First-principles data

otherwise Cl-passivated Si(001)-2×1 surface, reaction SiH2(g) → SiH2* (addition to dangling bonds; the Si atom bridges the two sites) at the two atoms of one dimer (bare Si and bare Si), slab model with a 2.36 nm² lateral cell
functional: r2SCAN+rVV10
remark: a structure isn't fully relaxed
ΔZPE of reaction (separated reactants → product): 0.16 eV

the reaction CH2CHCHCH2O* → CH2CHCCH2O* + H* on Ru(10-15)
functional: harmonic transition-state theory on r2SCAN+rVV10//rev-vdW-DF2
remark: the same calculation in rev-vdW-DF2 missed its lab check on barriers
log10 of the rate constant of the forward reaction in s⁻¹ at 200 °C: 8.9
log10 of the rate constant of the forward reaction in s⁻¹ at 300 °C: 9.6
log10 of the rate constant of the forward reaction in s⁻¹ at 400 °C: 10.0
lg(k_rev/s⁻¹) at 300 °C, site-normalised, unit coverages: 7.2

4H-silicon carbide, silicon-site vacancy neighboring an interstitial oxygen atom, 4H host, h site of the Si sublattice, -1 charge state, spin-1/2, near-Cs symmetry
functional: HSE06
total carbon spin population: 0.89 electrons
total oxygen spin population: 0.05 electrons
total silicon spin population: 0.06 electrons

the reaction Al(CH3)3* → Al(CH3)2* + CH3* on Al-terminated RuAl(100) precovered with 2.5 acac per nm², 1.61 nm² cell, acac: acetylacetonate
functional: r2SCAN+rVV10//rev-vdW-DF2
remark: the same calculation in rev-vdW-DF2 missed its lab check on clean surfaces' barriers
forward activation barrier from the adsorbed reactant: 1.56 eV
saddle-point energy with respect to the gaseous reactant: -0.16 eV

amorphous Ta2O5 with 4.7 OH per nm², reaction [C6H5N]H* + Ru(EtCp)2 → [C6H5N]Ru(EtCp)* + EtCpH (Ru(EtCp)2 = bis(ethylcyclopentadienyl)ruthenium) at a full inhibitor layer of aniline (bound by aniline + OH* → C6H6N* + H2O; 3.9 per nm²), less one molecule per cell,, 1.27 nm² cell
functional: HSE06-D3(BJ)//r2SCAN+rVV10
remark: not checked against measurements; one patch of a glass that a learned potential made; the slab has a lower form
transition-state level, with the zero of energy at the separated reactants: 2.22 eV
energy of the adsorbed products relative to the separated reactants: 1.33 eV
overall energy change of reaction from isolated reactants to isolated products: 2.33 eV

gaseous Ti(NMe2), name: (dimethylamido)titanium
functional: ωB97M-V//ωB97X-D3(BJ)
remark: a ground state's spin is unsure
spin multiplicity of the ground state: 4

amorphous Ga-Zn oxide (Ga:Zn = 1:1), O atom (bonded to 3 Ga; 2.60 Å from the defect) at an O vacancy holding one H (charge +1; as H on metal; the missing O was bonded to 3 Ga; nearest metals Ga at 1.7 Å, Ga at 2.0 Å, Ga at 2.7 Å, Zn at 3.2 Å and Zn at 3.2 Å)
functional: r²SCAN
remark: such values missed their lab check; a learned potential made the glass
nuclear quadrupole coupling constant C_Q of ¹⁷O: 4.75 MHz
electric-field-gradient (EFG) asymmetry η: 0.58

bare a-InGaZnO4, surface O atom (bonded to Ga, Zn and In; 2.1 Å below the surface's top heavy atom)
functional: PBEsol ΔSCF on r2SCAN+rVV10 geometries
remark: its lab check passed, but had no case like this; one small patch, and a learned potential made the glass
O 1s photoelectron peak position on a vacuum-referenced binding-energy scale calibrated with one experimental line: 536.56 eV
XPS chemical shift of O 1s from the substrate component: 0.47 eV

c-boron phosphide, hafnium-on-boron substitution, charge state +1, off-center Hf, free-carrier scattering neglected, defect concentration 1×10²⁰ cm⁻³
functional: PBEsol (partly with r2SCAN force constants) + T-matrix and Boltzmann transport
remark: the same calculation in r2SCAN missed its lab check on dopants that give free carriers; from a small supercell, whose images affect the defect strongly
phonon thermal conductivity at 300 K with mean free paths limited to 20 nm by boundary scattering: 22.9 W m⁻¹ K⁻¹
phonon thermal conductivity at 300 K with mean free paths limited to 100 nm by boundary scattering: 44.0 W m⁻¹ K⁻¹
phonon thermal conductivity at 300 K with mean free paths limited to 1000 nm by boundary scattering: 62.0 W m⁻¹ K⁻¹

gas-phase reaction InMe2Cl → InMe2 + Cl
functional: r2SCAN-D4//PBE0-D3(BJ)
remark: not checked against measurements
DH_298 (bond dissociation enthalpy): 418.9 kJ mol⁻¹

*CHCHCHCHCCC + *O → *CCHCHCHCCC + *OH on Mo(110)
functional: RPBE//rev-vdW-DF2
remark: not checked against measurements
surface reaction energy ΔE, each adsorbate in its own cell: 0.67 eV

Sr-Sn co-doped wurtzite AlN with 8.33% Sr and 8.33% Sn on the cation sites, stress-free, Al40Sr4Sn4N48 SQS supercell, one configuration
functional: PBEsol
open-circuit longitudinal sound velocity along the c axis: 8.95 km s⁻¹